Simulation summary

DFT-r2SCAN run on ScAsSe [Pnma], (001) surface, ending in Sc over Se, from the bulk band edges finished: E_vac − E_CBM = 4.9 eV
DFT-HSE06 run on ScInS2 [R-3m], substitutional nitrogen on the sulfur site (N_S) finished: (1-/0) acceptor level above the valence band = 0.00 eV, (1-/0) acceptor level below the conduction band = 0.83 eV
r2SCAN with HSE06 band edges run on monoclinic HfO2 [P21/c], interstitial Ta, in the growth that favours it most finished: E_f(q = -1, EF = E_VBM) = 11.51 eV
DFT-r2SCAN run on Ti2GaC0.25N0.75 [P63/mmc], random alloy finished: cell volume per atom = 13 A^3/atom
DFT-HSE06 run on Ba2Ag2CoO2Se2 [I4/mmm], (001) surface plane, terminated by half a layer of Se, with Ba beneath, from the bulk band edges finished: ionization potential = 5.1 eV
DFT-r2SCAN run on CuAl3As2Se2 [P-4m2], small hole polaron (remark: no self-trapped carrier was found) finished: trapping energy E_trap = 0.00 eV
r2SCAN+rVV10 run on MnTa2S6 [C2/m] finished: single-layer electron affinity = 5.57 eV, monolayer thickness excluding van der Waals radii = 3.62 Å, center-to-center distance between adjacent layers in the bulk = 5.96 Å, minimum interatomic separation between neighbouring layers = 3.42 Å
DFT-r2SCAN run on BaCoS2 [P-1] finished: computed lowest direct bandgap = 0.55 eV